Simulation summary

[PBEsol] hexagonal HfTaCSb (P6₃mc), at the lattice parameters of HfZrCSb: electronic density of states near the Fermi level (within about 0.2 eV) = 0.469 states/eV per atom
[PET-MAD-S 1.6+D3(BJ) (machine-learned potential)] monoclinic LuAsS₂ (Cm): cell volume per atom = 25.1 Å³/atom
[LDA] CaWO4 (I41/a): heat of formation = -3.02 eV per atom; vs measured: formation enthalpy = -392.5 kcal/mol (298 K)
[HSE06] orthorhombic Mg₂Ru₃In intermetallic (Cmmm): heat of formation = 0.15 eV per atom
[HSE06] tetragonal RbMgBi intermetallic (P4/nmm), ε_biax = -2.25% in the (110) plane, all other strains zero: calculated energy gap = 1.00 eV
[r²SCAN+D3(BJ)] rhombohedral VSn₂S₃Se₃ (R3), under biaxial strain of +2.4% in the (0001) plane (remark: without LO-TO splitting): highest optical phonon frequency at Γ = 346 cm⁻¹
[PBEsol] monoclinic sodium copper zirconium telluride (Na₂Cu₂ZrTe₄) (C2/m): electronic density of states near the Fermi level (within about 0.2 eV) = 0.156 states/eV per atom
[MACE-MPA-0 (machine-learned potential)] cubic BaCaScNbO₆ (F4̄3m) (remark: doubtful: the cell and its end members may not have kept one structure): enthalpy of mixing ΔH_mix from the Fm3̄m end members Ba₂ScNbO₆ and Ca₂ScNbO₆ = 9.948 meV/atom
[r²SCAN] monoclinic Ba₂SrLa₃N₃O₃ (Cm): mass per unit volume = 6.207 g/cm^3, average nearest-neighbor distance = 2.539 angstrom, cell length a = 6.541 angstrom, unit cell dimension b = 11.41 angstrom, unit cell dimension c = 6.580 angstrom, cell angle beta (conventional cell) = 108.8 °
[BEEF-vdW] trigonal ordered Cd₀.₇₅Zn₀.₂₅S₀.₇₅Te₀.₂₅ (P3m1), under biaxial strain of -1.5% in the (0001) plane: cell volume per atom = 26.9 Å³/atom
[r²SCAN] Cu2CdI4 (I-42m): cell volume per atom = 33.3 Å³/atom
[HSE06] cubic TaFe₂Al intermetallic (Fm3̄m), at the lattice parameters of VFe₂Al: calculated minimum direct band gap = 1.520 eV, largest local magnetic moment (spin contribution) = 0.000 μ_B
[HSE06] orthorhombic Al₂PAsO₈ (Cmmm), shear strain of +1.2% between the [001] and [100] directions: calculated minimum direct band gap = 4.133 eV, E_strained − E_unstrained = 0.941 meV/atom, shear stress = 2.980 GPa
[vdW-DF-cx] orthorhombic ZnSiPSb (I2₁2₁2₁) (remark: doubtful: it includes the strain energy of another functional's geometry): heat of formation = -0.04 eV per atom
[evGW@r²SCAN] NaLaIn2Cl6 (R3): calculated energy gap = 7.51 eV
[r²SCAN] rhombohedral ordered InP₀.₄As₀.₂Sb₀.₄ (R3m): cell volume per atom = 30.0 Å³/atom